{"formula": "monoclinic PtSe₄V", "sg": "Cm, No. 8", "xc": "r²SCAN+rVV10", "formation energy [eV per atom]": -0.60}
{"formula": "MgGaAl6", "sg": "Amm2", "xc": "DFT-r2SCAN", "formation energy [eV per atom]": 0.02}
{"formula": "rhombohedral Br₂ErH", "sg": "R3m, No. 160", "xc": "r²SCAN+rVV10", "formation energy [eV per atom]": -1.75}
{"formula": "Na2TlBO3", "sg": "Pmmn", "xc": "DFT-r2SCAN", "formation energy [eV per atom]": -1.91}